Calculated properties

Si self-diffusion along the Σ11 (113)[1-10] symmetric tilt grain boundary in diamond-cubic Si, charge 0 by r2SCAN (remark: not checked against measurements; not relaxed in its magnetic state) -> Si vacancy formation energy 3.26 eV